Simulation summary

With PET-MAD corrected by r2SCAN, by classical dynamics, we obtain for MgSi23 [#223] (temperature: 1200) a mean linear thermal expansion coefficient from 300 to 1200 K by molecular dynamics with a DFT-corrected potential of 5.6 10⁻⁶/K.